Simulation summary

With MACE-MPA-0 (machine-learned potential), we obtain for a sheet of PbICl (remark: doubtful: the cell and its end members may not have kept one structure) an energy of mixing from PbI2 and PbCl2 as such sheets of 2.399 meV/atom.
With DFT-PBE, we obtain for the (010) face of PtNiSn2 [Pnnm, No. 58] (7.1 Å slab) a density of states within about 0.2 eV of the Fermi level of 0.516 states/eV per atom.
Calculations on ZrTiSe4 [P2/m, No. 10] with MACE-MPA-0 (machine-learned potential) (remark: doubtful: it includes the strain energy of another functional's geometry) yield an energy of formation of -1.18 eV/atom.
With MACE-MPA-0 (machine-learned potential), we obtain for MgZnSnGeO6 [R3] an energy of formation of -1.96 eV/atom.
With DFT (LDA), we obtain for the (110) face of Na2PtH6 [Fm-3m, No. 225] (5.1 Å slab) an ionization energy of 6.22 eV.
Calculations on the (010) surface of SnSi5 [Imm2] (5.9 Å film, hydrogen-capped) with HSE06@PBE yield a calculated smallest direct gap of 1.796 eV.
Calculations on tantalum-site antimony (Sb_Ta) (next to 6 N) in Ta3CN2 [P-6m2, No. 187] (on 1 of 12 sublattice sites) with DFT-PBE yield a density of states within about 0.4 eV of the Fermi level of 0.371 states/eV per atom.
With DFT-HSE06, we obtain for the (010) face of GeSiO4 [P2_12_12, No. 18] (7.0 Å slab) a calculated band gap of 4.47 eV.
With DFT-r2SCAN, we obtain for the (010) face of CaZrCo4Si4 [C2/m, No. 12] (7.6 Å slab) (remark: doubtful: it includes the strain energy of another functional's geometry) a surface energy of 2.32 J/m2.
Calculations on the (100) surface of RhCuAl4 [I422] (12.0 Å film) with DFT-PBE yield a work function of 4.22 eV.
With DFT-PBE, we obtain for silver-site lead (Pb_Ag) (11-fold site) in Ag2CuSn [P2_1/m, No. 11] ((001) biaxial strain ε_∥ = -1.2% (ordered-cell indexing), 25% Pb) a density of states within about 0.4 eV of the Fermi level of 0.328 states/eV per atom.
Measurements on TiO2 (anatase, I41/amd) find an ionisation energy of 7.3 eV (valence band maximum relative to vacuum). With HSEsol, we obtain for the (100) surface of anatase TiO2 [I41/amd] (7.5 Å film) an ionization energy of 8.29 eV.
Calculations on Hf3S4Se2 [C2/m, No. 12] with PET-MAD-S 1.6+D3(BJ) (machine-learned potential) yield a shear modulus (Hill average) of 19.88 GPa and a Young's modulus (Hill average) of 48.90 GPa.
With DFT-PBEsol, we obtain for the (100) surface of MgGaN [P4/nmm] (6.3 Å film) a density of states within about 0.2 eV of the Fermi level of 0.177 states/eV per atom.
With r²SCAN+D3(BJ), we obtain for a neutral F interstitial in TaSnSe4 [P-3m1] (24-atom cell, from the pure elements) a defect formation energy of -1.94 eV.
With PET-OMat-S+D3(BJ) (machine-learned potential), we obtain for the neutral gallium vacancy (V_Ga) (site 2 of 2) in InGa3As4 [Amm2, No. 38] (32-atom cell, chemical potentials of the pure elements) a defect formation energy of 2.95 eV.